{"formula": "(101) calcium-ferrite-type CaCo2O4 surface", "case": "spin polarisation off", "xc": "r²SCAN", "surface energy γ [J m⁻²]": 2.09}
{"formula": "Cs2SnP2", "sg": "#72", "xc": "HSE", "theoretical E_g^dir [eV]": 2.42}
{"formula": "α-PbO2-type germanium dioxide", "sg": "#60", "xc": "HSE", "theoretical E_g^dir [eV]": 3.90, "measured": "GeO2 (rutile, P42/mnm): band gap = 4.68 eV"}
{"formula": "SrCu2GeSe4", "sg": "#40", "xc": "HSE", "theoretical E_g^dir [eV]": 1.85}